Simulation summary

PBEsol predicts that Ti4C3N (R-3m) has a density of states within about 0.2 eV of the Fermi energy of 0.210 states/eV per atom.
PBEsol predicts that the (100) face of B27 TiSi (9.8 Å slab) has a density of states within about 0.2 eV of the Fermi energy of 0.577 states/eV per atom.
PBEsol gives the (010) face of PtPdGe2 (Pmn21, orthorhombic) (17.2 Å slab) a density of states within about 0.2 eV of the Fermi energy of 0.386 states/eV per atom.
LDA predicts that the (110) face of Sc2ZnPb (P4/mmm, tetragonal) (4.9 Å slab) has a density of states within about 0.2 eV of the Fermi energy of 0.906 states/eV per atom.
PBEsol gives the (001) surface of FeVSi2 (P21) (9.1 Å film) (remark: doubtful) a density of states within about 0.2 eV of the Fermi energy of 0.790 states/eV per atom.
PBEsol gives the (110) face of YCu (Pm-3m, cubic) (7.3 Å slab) a density of states within about 0.2 eV of the Fermi energy of 0.873 states/eV per atom.
PBEsol gives the (100) face of β-Sn-type InSb (11.6 Å slab) a density of states within about 0.2 eV of the Fermi energy of 0.489 states/eV per atom.
PBEsol predicts that the (110) face of PdZnAl (F-43m, cubic) (10.4 Å slab) has a density of states within about 0.2 eV of the Fermi energy of 0.424 states/eV per atom.
r²SCAN+D3(BJ) predicts that a sheet of 1T-TaS2 (P-3m1) (2 layers) has a density of states within about 0.2 eV of the Fermi energy of 0.512 states/eV per atom.
PBEsol gives the (010) surface of CaSn (Cmcm) (17.2 Å film) a density of states within about 0.2 eV of the Fermi energy of 0.480 states/eV per atom.
vdW-DF-cx predicts that the (001) face of MnP-type WP (Pnma, orthorhombic) (6.2 Å slab) has a density of states within about 0.2 eV of the Fermi energy of 0.842 states/eV per atom.
r2SCAN gives a sheet of TaMoSe4 (Cm) (3 layers) a density of states within about 0.2 eV of the Fermi energy of 0.518 states/eV per atom.
PBEsol gives the (010) face of VGeO4 (Cmmm, orthorhombic) (12.9 Å slab) a density of states within about 0.2 eV of the Fermi energy of 0.386 states/eV per atom, a DOS spin polarization near E_F of 92.78 % and a highest spin moment of any atom of 1.054 Bohr magnetons.
revPBE gives the (010) surface of Pd2Zn (Pnma) (6.3 Å film) a density of states within about 0.2 eV of the Fermi energy of 0.365 states/eV per atom.
LDA predicts that the (100) face of Zr4AgCu (C2/m, monoclinic) (5.7 Å slab) has a density of states within about 0.2 eV of the Fermi energy of 1.945 states/eV per atom.
r2SCAN gives PdNiGeSi (Pmn21, orthorhombic) a density of states within about 0.2 eV of the Fermi energy of 0.303 states/eV per atom.